Simulation summary

[derived from diffusion Monte Carlo on cohesion (with LDA's fixed nodes) and from the RPA on formation and cohesion (on r²SCAN's orbitals)] monoclinic Ba2CaP2 (space group P2_1/c, No. 14): RPA underestimation of the cohesive energy = 0.13 eV atom⁻¹